{"formula": "BaPd2Ga3", "sg": "Cmcm", "xc": "DFT-r2SCAN", "electrons per atom (filled shells, Ba 5p)": 5.9, "band centre from the Fermi level (filled shells, Ba 5p) [eV]": -13.76, "electrons per atom (filled shells, Pd 4d)": 9.3, "band centre from the Fermi level (filled shells, Pd 4d) [eV]": -3.51, "electrons per atom (filled shells, Ga 4s)": 1.2, "band centre from the Fermi level (filled shells, Ga 4s) [eV]": -6.59}
{"formula": "Sc3Cu4Sn2Si2", "sg": "Immm", "xc": "DFT-r2SCAN", "electrons per atom (filled shells, Sn 5p)": 3.3, "band centre from the Fermi level (filled shells, Sn 5p) [eV]": -2.89, "electrons per atom (filled shells, Si 3p)": 3.5, "band centre from the Fermi level (filled shells, Si 3p) [eV]": -3.40}
{"formula": "K3PbNp3S8", "sg": "R-3m, no. 166", "xc": "r2SCAN+rVV10", "electrons per atom (filled shells, Np 5f)": 4.0, "band centre from the Fermi level (filled shells, Np 5f) [eV]": -1.22, "electrons per atom (filled shells, S 3p)": 4.7, "band centre from the Fermi level (filled shells, S 3p) [eV]": -2.85}
{"formula": "K2Mo3As3", "sg": "P-6m2", "xc": "r2SCAN+rVV10", "electrons per atom (filled shells, As 4p)": 3.9, "band centre from the Fermi level (filled shells, As 4p) [eV]": -2.47}